Pb4S3O in Pm, monoclinic by rVV10 => mean bond length at the O site for 4-fold coordination 2.653 Å, mean bond length at the S site for 4-fold coordination 2.952 Å
wurtzite Si0.5Ge0.5(10-10) slab, H-passivated thin film, t = 10.1 Å by HSE06@PBE => electron affinity 3.29 eV
CrCo, film with its surfaces parallel to the (110) planes, ~9 Å thick ({100} of the parent cubic lattice), outermost Cr replaced by Mn by PBE (remark: doubtful) => theoretical electronic band gap 0.00 eV
ordered AlAs0.25P0.75 in P-43m, cubic by PBEsol => directionally averaged hole effective mass (harmonic mean) 0.309 m_0, G_VRH 44.33 GPa, VRH-averaged elastic modulus E 112.9 GPa, highest Γ-point phonon frequency of the simulation cell 423.9 cm^-1, AlAs–AlP mixing energy (F-43m endmembers as reference) 5.386 meV per atom, Poisson's ratio νH in the Hill approximation 0.274
ordered CoSi0.25Ge0.75(010) slab in Cm, monoclinic, slab thickness = 7.3 Å by PBE => DOS within ~0.2 eV of EF 0.830 states/eV per atom
Mo2SSe3 in P3m1, Fe substituting for Mo (next to 6 Se), 1 in 8 by PBE+D3(BJ) => largest on-site spin moment 1.859 μB
Pb3SSe2(010) slab in Immm, orthorhombic, slab thickness = 12.1 Å by r²SCAN => electron affinity 3.15 eV
MnPd2Li in Fm-3m, cubic, Vac_Li^{0} center, 32 atoms per supercell by PBE (remark: doubtful) => net spin magnetisation per cell 35.71 μB